Computed values

[DFT-PBEsol] B20 NiSi: formation energy = -0.51 eV/atom [experiment: NiSi (Pnma): formation enthalpy -89.6 kJ/mol, or -0.464 eV/atom (298 K)]
[DFT-PBEsol] Fe2PtNi9 [Cmmm]: formation energy = -0.06 eV/atom
[DFT-PBE] monoclinic tantalum niobium oxide (TaNbO₅) [C2/m, No. 12]: formation energy = -2.77 eV/atom
[LAK] MnBi2S4 [R-3m] (remark: doubtful: it includes the strain energy of another functional's geometry): formation energy = -0.58 eV/atom